Calculated properties

When oxygen vacancy near the a-La<sub>2</sub>O<sub>3</sub>/a-SiO<sub>2</sub> interface (1.2 Å into the amorphous SiO2 from interface 1, total charge 0, reaction: Si-Si + HF → Si-F + H-Si) is calculated with r2SCAN+rVV10 (remark: one path at one site in one model; may include a change elsewhere in the stack; not checked against measurements), the energy of the initial state relative to the neutral site alone and HF in the gas is -0.73 eV and the energy of the transition state relative to the neutral site alone and HF in the gas is 0.80 eV.